## bare β-Si3N4(0001), O atom (in CO; bonded to C) of reacted Mo(CO)6 (split into C5MoO5 (on N and Si) and CO (on N and Si)), coverage 0.67 per nm²
r²SCAN ΔSCF on r²SCAN+rVV10 geometries results
remark: not checked against measurements; the surface is metastable, as it has a lower form; other products may be lower; less sure, as electrons probably drifted into a level that the hole pulls down
shift in O 1s binding energy from O bonded to C in gaseous hexacarbonylmolybdenum: -3.13 eV
final-state (screening) part of the O 1s shift (relative to O bonded to C in gaseous hexacarbonylmolybdenum): -1.10 eV

## a-InGaZnO4 (cooling rate 3 K/ps), O atom (neighbours Zn at 1.90 Å (which has 5 O), Zn at 2.00 Å (4 O), In at 2.13 Å (5 O); 2.42 Å from the defect) at an O vacancy with one H 2.4 Å away (charge -1; as H on metal; the missing O was bonded to 2 Ga and 1 Zn; the metals nearest to the vacant site are Zn at 1.4 Å, Ga at 1.4 Å, Ga at 2.0 Å, Zn at 3.4 Å and Zn at 3.7 Å)
r²SCAN ΔSCF results
remark: not checked against measurements; a learned potential made the glass; it may ionize in a larger cell; metals trap two of the electrons, and in HSE06 such forms are almost never as stable as charge +1; without the cell's charged background, about 0.2 eV higher per unit of positive charge
oxygen 1s core-level binding energy minus its mean value in the film without defects: -1.16 eV

## In-Ga-Zn oxide (amorphous, 2:1:1 metal atomic ratio), O atom (neighbours Ga at 1.88 Å (which has 4 O), Zn at 1.98 Å (4 O), Zn at 2.15 Å (5 O), In at 2.23 Å (6 O)), undefected host, quenched structure no. 8
HSE06 ΔSCF on r²SCAN geometries results
remark: not checked against measurements; a learned potential made the glass
oxygen 1s core-level binding energy minus its mean value in the film without defects: -0.30 eV

## HfO4Zr (Pc), tantalum-vacancy pair (Ta_{Hf}–V_{Zr}), polar orthorhombic phase, Hf and Zr in alternate (001) planes, charge -3, atom: O with 1 Hf at 1.97 Å and 1 Zr at 1.97 Å, 2.2 Å from the defect
r²SCAN ΔSCF results
remark: such values missed their lab check
O 1s BE shift referenced to the same crystallographic site in the pristine host: -1.28 eV
O 1s core-level shift with respect to the site-averaged pristine bulk value: -1.50 eV
initial-state term of ΔEB(O 1s) (defective minus perfect crystal, same site): -1.17 eV
final-state term of the O 1s CLS (referenced to the equivalent site in the defect-free bulk): -0.11 eV

## a-GaZnO (Ga:Zn = 1:2), O atom (of a hydroxyl; neighbours Zn at 1.87 Å (which has 4 O), Zn at 1.93 Å (4 O); H at 0.972 Å; 0.97 Å from the defect) at interstitial H (charge +1; as a hydroxyl; nearest metals Zn at 2.4 Å, Zn at 2.5 Å, Ga at 2.6 Å, Zn at 2.7 Å and Ga at 3.4 Å)
LAK ΔSCF on r²SCAN geometries results
remark: a learned potential made the glass; includes a lasting rearrangement of the glass; without the cell's charged background, about 0.2 eV higher per unit of positive charge
oxygen 1s core-level binding energy minus its mean value in the film without defects: 0.97 eV

## In-Ga-Zn oxide (amorphous, 2:1:3 metal atomic ratio), O atom (neighbours Ga at 1.85 Å (which has 4 O), Zn at 1.93 Å (4 O), Zn at 1.98 Å (4 O); 2.48 Å from the defect) at an O vacancy holding one H (charge -1; as H on metal; the missing O was bonded to 2 In and 1 Ga; nearest metals In at 1.9 Å, Ga at 1.9 Å, In at 2.4 Å, Zn at 2.6 Å and Zn at 3.3 Å)
HSE06 ΔSCF on r²SCAN geometries results
remark: not checked against measurements; a learned potential made the glass; it may ionize in a larger cell; metals trap two of the electrons, and in HSE06 such forms are almost never as stable as charge +1; without the cell's charged background, about 0.2 eV higher per unit of positive charge
oxygen 1s core-level binding energy minus its mean value in the film without defects: -0.13 eV

## SiO2 film on the Si(110) substrate, O atom (bonded to 2 Si at 1.61 to 1.65 Å with an angle of 153°; 3.2 Å from the defect's centre; 0.4 Å into the amorphous SiO2 from the interface) at interstitial O (charge 0; 0.3 Å into the Si from the interface) in a stack
PBEsol ΔSCF on HSE06 geometries results
remark: atoms' shifts narrowly missed their lab check; one small model of the interface
EB(O 1s, with defect) − EB(O 1s, same atom without defect): -0.01 eV
initial-state term of ΔEB(O 1s) relative to the same atom in the defect-free model: -0.02 eV
final-state relaxation contribution to the O 1s BE shift vs. the same atom with no defect: 0.01 eV

## aminated monoclinic HfO2(001), with 3.8 bridging NH2 and 3.8 bridging OH per nm², O atom (in HO2; bonded to H and O; donating an H bond to O) of reacted O3 (split into HO2 (with H from the slab, on Hf) and H2NO (with NH2 from the slab, with no bond to the surface)), coverage 0.95 per nm²
PBEsol ΔSCF on r²SCAN+rVV10 geometries results
remark: not checked against measurements; the surface is metastable, as it has a lower form; other products may be lower; less sure, as electrons probably drifted into a level that the hole pulls down
core-level shift of O 1s with respect to the O bonded to 2 O in gaseous O3: -9.78 eV

## amorphous InGaZnO4 with an amorphous SiO2 overlayer (model #2), O atom (bonded to 2 Ga at 1.91 Å and 1 Sn at 2.02 Å; bonded to the added Sn; 4.0 Å into the amorphous InGaZnO4 from the interface) at Sn on Ga's site with added F (charge 0; 5.0 Å into the amorphous InGaZnO4 from the interface) in a stack
r²SCAN ΔSCF on HSE06 geometries results
remark: atoms' shifts narrowly missed their lab check; one small model of the interface
ΔEB(O 1s) referenced to the average line position inside the a-InGaZnO4 layer without the defect: 0.54 eV

## monoclinic O2Zr (P2_1/c), germanium-hafnium pair (Ge_{Zr}–Hf_{Zr}), charge -2, atom: O with 1 Ge at 2.03 Å, 1 Zr at 2.05 Å and 1 Hf at 2.07 Å, 2.0 Å from the defect
r²SCAN ΔSCF results
remark: such values missed their lab check
O 1s BE shift referenced to the same crystallographic site in the pristine host: -0.36 eV
O 1s core-level shift with respect to the site-averaged pristine bulk value: -0.58 eV
initial-state term of ΔEB(O 1s) (defective minus perfect crystal, same site): -0.28 eV
final-state term of the O 1s CLS (referenced to the equivalent site in the defect-free bulk): -0.08 eV

## clean GaAs(110) surface, O atom (bonded to H and C, and to Ga of the surface) of intact adsorbed iPrOH, at a coverage of 0.74/nm²
r²SCAN ΔSCF on r²SCAN+rVV10 geometries results
remark: not checked against measurements
O 1s XPS binding-energy shift w.r.t. O bonded to H and C in gas-phase (CH3)2CHOH: -0.26 eV
initial-state part of the O 1s shift (relative to O bonded to H and C in gaseous iPrOH): 2.35 eV
final-state (screening) part of the O 1s shift (relative to O bonded to H and C in gaseous iPrOH): -2.61 eV

## In-Ga-Zn oxide (amorphous, 3:2:1 metal atomic ratio), O atom (neighbours Ga at 1.91 Å (which has 4 O), Ga at 2.02 Å (6 O), In at 2.16 Å (4 O), In at 2.29 Å (6 O); 2.45 Å from the defect) at interstitial H (charge -1; as H on metal; nearest metals Ga at 1.7 Å, In at 2.1 Å, In at 2.1 Å, In at 2.9 Å and Ga at 3.2 Å)
HSE06 ΔSCF on r²SCAN geometries results
remark: not checked against measurements; a learned potential made the glass; usually not the lowest form at this charge; without the cell's charged background, about 0.2 eV higher per unit of positive charge
oxygen 1s core-level binding energy minus its mean value in the film without defects: 0.14 eV

## a-GaZnO (Ga:Zn = 1:5), O atom (of a hydroxyl; neighbours Zn at 1.94 Å (which has 4 O), Zn at 2.02 Å (4 O), Zn at 2.12 Å (4 O); H at 0.975 Å; 0.97 Å from the defect) at an O vacancy holding two H (charge +2; as one H on metal and a hydroxyl; the missing O was bonded to 1 Ga and 3 Zn; nearest metals Ga at 1.7 Å, Zn at 2.1 Å, Zn at 2.1 Å, Zn at 2.3 Å and Zn at 3.4 Å)
r²SCAN ΔSCF results
remark: a learned potential made the glass; without the cell's charged background, about 0.2 eV higher per unit of positive charge
oxygen 1s core-level binding energy minus its mean value in the film without defects: 1.81 eV

## alpha-Al2O3 (R-3c), Hf on Al's site next to Zr on Al's site, charge 0, atom: O with 2 Al at 1.83 to 1.84 Å, 1 Hf at 2.15 Å and 1 Zr at 2.19 Å, 2.1 Å from the defect
HSE06 ΔSCF on r²SCAN geometries results
remark: such values missed their lab check
binding-energy shift of the O 1s photoemission peak from its position in the defect-free material: -0.36 eV

## O(2×1)/Mo(110) with threefold-hollow adsorption at θ_O = 0.5, O atom (bonded to C) of intact adsorbed tricarbonyl(1,3-cyclohexadiene)ruthenium, at a coverage of 0.89/nm²
RPBE ΔSCF on r²SCAN+rVV10 geometries results
remark: not checked against measurements; a bond of the surface opens
core-level O 1s binding-energy shift (relative to O bonded to C in gaseous Ru(chd)(CO)3, after adding the adsorbate-free surface's work function): -1.43 eV

## a-InZnO (In:Zn = 2:1), O atom (neighbours Zn at 1.92 Å (which has 4 O), Zn at 2.02 Å (5 O), In at 2.15 Å (5 O), In at 2.23 Å (6 O)), undefected host, quenched structure no. 7
r²SCAN ΔSCF results
remark: not checked against measurements; a learned potential made the glass
oxygen 1s core-level binding energy minus its mean value in the film without defects: 0.38 eV